First-principles data

When Ga-site W with added F close to the a-HfO2/a-InGaZnO4 interface (2.8 Å from interface 1 on the amorphous InGaZnO4 side) is calculated with HSE06 (remark: one site in one model; shallow levels aren't counted; its depth differs with its charge), the lowest-formation-energy charge state across the whole amorphous InGaZnO4 band gap is 2 e.

We ran r2SCAN on Ge-on-Ga substitutional defect near the amorphous Al2O3/amorphous InGaZnO4 heterointerface (site in the amorphous InGaZnO4 film, 0.2 Å off interface 2, CN = 5 (O)) (remark: one site in one model; shallow levels aren't counted) and found that its lowest-formation-energy charge state across the whole amorphous InGaZnO4 band gap is 1 e.